Computed values

InGeO₃ (P3̄1m, No. 162)
functional: Boltzmann equation in the hybrid HSE06
max/min LTC anisotropy at 300 K (DFT-HSE06 + BTE): 1.86
lattice thermal conductivity along the least conductive direction at 300 K (BTE, HSE06): 13.54 W/m·K
average frequency-normalised phonon broadening at 300 K at the HSE06 level: 1.1 %
average κ_L at 300 K (HSE06, BTE): 21.30 W/m·K

calcium lanthanum indium nitride Ca₂La₂In₂N (I4₁/amd, No. 141)
functional: Boltzmann equation in the hybrid HSE06
remark: without scattering by electrons; metallic, and in good metals electrons carry most of the heat; the lattice part leaves out scattering by electrons, so may be too high
max/min LTC anisotropy at 300 K (DFT-HSE06 + BTE): 1.35
lattice thermal conductivity along the least conductive direction at 300 K (BTE, HSE06): 1.46 W/m·K
orientation-averaged phonon thermal conductivity at 300 K calculated with the HSE06 hybrid functional: 1.8 W/m·K

La2InN (Cmcm)
functional: Boltzmann equation in the hybrid HSE06
remark: without scattering by electrons; metallic, and in good metals electrons carry most of the heat; the lattice part leaves out scattering by electrons, so may be too high
max/min LTC anisotropy at 300 K (DFT-HSE06 + BTE): 2.29
lattice thermal conductivity along the least conductive direction at 300 K (BTE, HSE06): 1.71 W/m·K
orientation-averaged phonon thermal conductivity at 300 K calculated with the HSE06 hybrid functional: 2.85 W/m·K

In2GeTe (I-42d)
functional: Boltzmann equation in the hybrid HSE06
remark: k-mesh untested
max/min LTC anisotropy at 300 K (DFT-HSE06 + BTE): 1.12
lattice thermal conductivity along the least conductive direction at 300 K (BTE, HSE06): 5.09 W/m·K
orientation-averaged phonon thermal conductivity at 300 K calculated with the HSE06 hybrid functional: 5.5 W/m·K